Calculated properties

Q: What does r2SCAN meta-GGA give for L11 PtCu (external pressure of 20 GPa)?
A: The ρλ along the c-axis is 14.37 10⁻¹⁶ Ω m².

Task: estimate the DFT (PBE) result for hcp Hf (space group P63/mmc).
Answer: ρλ along the c-axis 11.91 10⁻¹⁶ Ω m²

Q: What does DFT (PBEsol) give for the Ti-Ta-Ag compound TiTaAg2 (space group P-6m2) (keeping the TiTaCu2 lattice)?
A: The ρλ along the c-axis is 12.45 10⁻¹⁶ Ω m².

Q: What does DFT (PBEsol) give for RuAl (ruthenium monoaluminide) (space group P4/mmm) (keeping the RuIr lattice)?
A: The ρλ along the c-axis is 5.695 10⁻¹⁶ Ω m².

Q: What does DFT (PBEsol) give for phi-AgIn2 (space group I4/mcm)?
A: The ρλ along the c-axis is 9.573 10⁻¹⁶ Ω m².

Q: What does WC give for Ag (elemental silver) (biaxially strained by -0.75% in the (001) plane)?
A: The ρλ along the c-axis is 8.320 10⁻¹⁶ Ω m².

Q: What does DFT (PBEsol) give for rock-salt lanthanum monoantimonide (space group Fm-3m) (biaxially strained by -2% in the (001) plane)?
A: The ρλ along the c-axis is 87.71 10⁻¹⁶ Ω m², the E_strained − E_unstrained is 13.90 meV per atom and the average in-plane stress (σxx + σyy)/2 (tensile > 0) is -3.508 GPa.

Task: estimate the DFT (PBEsol) result for HfSnTiN3 (space group I4mm).
Answer: ρλ along the c-axis 68.53 10⁻¹⁶ Ω m²

Task: estimate the DFT (PBEsol) result for hexagonal rhenium diboride.
Answer: ρλ along the c-axis 6.176 10⁻¹⁶ Ω m²

Q: What does DFT (PBEsol) give for cubic ReO3 (space group Pm-3m) (+2.4% biaxial strain in the (001) plane)?
A: The ρλ along the c-axis is 13.38 10⁻¹⁶ Ω m², the E_strained − E_unstrained is 30.85 meV per atom and the average in-plane stress (σxx + σyy)/2 (tensile > 0) is 14.73 GPa.

Q: What does DFT (PBEsol) give for LaCu2Si2 (space group I4/mmm)?
A: The ρλ along the c-axis is 14.36 10⁻¹⁶ Ω m².

Q: What does r2SCAN meta-GGA give for W2Ge3 (space group I4/mmm)?
A: The ρλ along the c-axis is 16.08 10⁻¹⁶ Ω m².

Task: estimate the r2SCAN meta-GGA result for the Sc-Co compound Sc2Co (space group I4/mcm) (keeping the Ta2Co lattice).
Answer: ρλ along the c-axis 19.13 10⁻¹⁶ Ω m²

Q: What does r2SCAN meta-GGA give for TaP (tantalum monophosphide) (space group P-6m2) (keeping the MoP lattice)?
A: The ρλ along the c-axis is 31.84 10⁻¹⁶ Ω m².

Task: estimate the DFT (PBEsol) result for Hf2Si (dihafnium silicide) (space group I4/mcm) (keeping the Ta2Si lattice).
Answer: ρλ along the c-axis 11.85 10⁻¹⁶ Ω m²

Q: What does r2SCAN meta-GGA give for α-tungsten monocarbide (external pressure of 2.5 GPa)?
A: The ρλ along the c-axis is 31.56 10⁻¹⁶ Ω m².

Task: estimate the r2SCAN meta-GGA result for the Al-Cu compound AlCu (space group P3m1).
Answer: ρλ along the c-axis 10.60 10⁻¹⁶ Ω m²

Task: estimate the r2SCAN meta-GGA result for the Ti-W-Ru compound Ti2WRu3 (space group P4/mmm).
Answer: ρλ along the c-axis 14.84 10⁻¹⁶ Ω m²

Task: estimate the DFT (PBEsol) result for W2N (space group I41/amd).
Answer: ρλ along the c-axis 9.488 10⁻¹⁶ Ω m²

Q: What does DFT (PBEsol) give for δ-Ni2Al3?
A: The ρλ along the c-axis is 18.43 10⁻¹⁶ Ω m².

Task: estimate the RPBE result for the Li-Ga compound Li3Ga2 (space group R-3m).
Answer: ρλ along the c-axis 18.06 10⁻¹⁶ Ω m²

Task: estimate the DFT (PBEsol) result for niobium tungsten silicide (NbWSi4) (space group P4/mmm).
Answer: ρλ along the c-axis 55.33 10⁻¹⁶ Ω m², νH 0.178, vL (polycrystal) 7.472 km s⁻¹, S-wave velocity of the polycrystalline material 4.676 km s⁻¹ and ΘD (elastic) 638.1 K

Task: estimate the r2SCAN meta-GGA result for tungsten molybdenum germanide (WMoGe) (space group I-4m2).
Answer: ρλ along the c-axis 8.830 10⁻¹⁶ Ω m²

Q: What does r2SCAN meta-GGA give for Ti3CN2 (space group I4/mmm) (keeping the Zr3CN2 lattice)?
A: The ρλ along the c-axis is 30.38 10⁻¹⁶ Ω m².

Task: estimate the DFT-LDA result for alpha-titanium (space group P63/mmc) (-3.6% biaxial strain in (0001), no Poisson relaxation).
Answer: ρλ along the c-axis 8.336 10⁻¹⁶ Ω m²

Task: estimate the DFT (PBEsol) result for the Ag-Cu-In compound AgCu2In (space group P-6m2).
Answer: ρλ along the c-axis 10.31 10⁻¹⁶ Ω m²

Q: What does DFT (PBEsol) give for LaRh2B2C (space group I4/mmm) (on the lattice of LaNi2B2C)?
A: The ρλ along the c-axis is 13.80 10⁻¹⁶ Ω m².

Q: What does DFT (PBEsol) give for yttrium rhodium silicide (YRh2Si2) (space group I4/mmm)?
A: The ρλ along the c-axis is 10.95 10⁻¹⁶ Ω m².

Q: What does DFT (PBEsol) give for nickel carbide (Ni2C) (space group I4/mcm) (keeping the Ni2B lattice)?
A: The ρλ along the c-axis is 20.14 10⁻¹⁶ Ω m².

Q: What does DFT (PBEsol) give for lanthanum aluminum antimonide (LaAl2Sb2) (space group P-3m1) (keeping the LaAl2Ge2 lattice)?
A: The ρλ along the c-axis is 15.98 10⁻¹⁶ Ω m².

Task: estimate the r2SCAN meta-GGA result for hcp Zn (space group P63/mmc).
Answer: ρλ along the c-axis 7.499 10⁻¹⁶ Ω m²

Task: estimate the DFT (PBEsol) result for hexagonal hafnium diboride.
Answer: ρλ along the c-axis 24.08 10⁻¹⁶ Ω m²